DFT results

Task: estimate the GGA-PBEsol result for Fe<sub>4</sub>ULiAs<sub>4</sub> (space group Cmmm).
Answer: energy of formation -0.34 eV per atom

Q: What does rMGGAC give for Be<sub>2</sub>Mg<sub>3</sub>Se<sub>4</sub>Te (space group R3m)?
A: The mean electron mass is 0.40 electron masses.

Task: estimate the LDA result for HgIn<sub>2</sub>Te<sub>2</sub> (space group P2<sub>1</sub>/m).
Answer: density of states within about 0.2 eV of the Fermi level 0.381 states/eV per atom

Task: estimate the PET-OMat-S (machine-learned potential) result for HfAl3C2N2 (space group C2/m).
Answer: energy of formation -0.43 eV per atom